Calculated properties

formula; case; method; remark; result
single interstitial Co atom in a-Sc2O3; ensemble mean over amorphous models, lowest-energy site in each; r2SCAN+rVV10 on r2SCAN geometries; "not checked against measurements; a learned potential made the glass"; "transition level above valence band (+3/+2) 1.33 eV; transition level above valence band (+2/+1) 2.39 eV; transition level above valence band (+1/0) 3.33 eV; transition level above valence band (0/-1) 3.86 eV"
hexagonal InN; Cd_In; DFT-HSE06; "an unsure finite-size correction; not converged with the cell's size; this method missed its lab check"; "transition level above valence band (0/-1) 0.38 eV; transition level below conduction band (0/-1) 0.29 eV"